At the DD-PBE0 on HSE06 geometries level, interstitial N in wurtzite GaN [P63mc] (charge +2, spin 1/2, about C1 symmetry, nucleus: Ga with 4 N at 1.88 to 2.05 Å, 2.7 Å from the atom with the most spin) (remark: the isotropic part lacks core polarization) shows an isotropic ⁶⁹Ga hyperfine coupling a of 67.2 MHz and an axial ⁶⁹Ga hyperfine coupling b (A∥ = a + 2b) of 20.6 MHz.